DFT results

compound	symmetry	case	functional	remark	result
Cu2HgGeS2Te2	Fmm2	-1.6% biaxial strain in the (010) plane	r2SCAN+SOC	-	volume per atom 24 Å³ per atom
trigonal InGa₅P₄As₂	P3m1	-	PET-OMat-S (machine-learned potential)	-	volume per atom 23 Å³ per atom
monoclinic Ba₂SrCaS₄	P2/m	-	revTPSS	doubtful: it includes the strain energy of another functional's geometry	ΔE_f -2.2 eV atom⁻¹
NbNiIrPt	Pmmm	-	r2SCAN+rVV10	-	ΔE_f -0.5 eV atom⁻¹
CaCuSi3	I4mm	-	r2SCAN+SOC	-	ΔE_f -0.3 eV atom⁻¹
tetragonal WSi	P4/nmm	-	LDA	-	volume per atom 14 Å³ per atom
orthorhombic MoRh₂Zn	Pmmm	-	optB86b-vdW	-	ΔE_f -0.2 eV atom⁻¹
CaAl2ZrO6	R3	-	LDA	doubtful	electron effective mass m* 1.99 mₑ
rhombohedral Sb₂ScAlO₆	R3m	strained +1.5% in shear between [1-100] and [0001]	r²SCAN	-	strain energy 0.247 meV atom⁻¹; shear stress σ_s 0.399 GPa
rhombohedral La₂AgC	R-3m	-	PBEsol	-	ΔE_f -0.1 eV atom⁻¹
NbNi2Al	P4/mmm	-	AM05	without LO-TO splitting	ω_max(Γ) 333 cm^-1
tetragonal YAlOSe₂	P4/nmm	-	HSE06	-	volume per atom 19 Å³ per atom
orthorhombic CuSn₄	Ccce	uniaxial [010] strain of +1%	HISS	-	calculated E_gap 0.0 eV
cubic LaSc₃S₄	Pm-3m	(001)-plane biaxial strain: +1.5%, cell clamped out of plane	HSE12	-	calculated E_gap 0.0 eV
tetragonal Co₄Ni₂AlIn₅	I4/mmm	-	BEEF-vdW	-	ΔE_f 0.0 eV atom⁻¹
cubic Hf₃Sn	Pm-3n	-	rev-vdW-DF2	-	volume per atom 21 Å³ per atom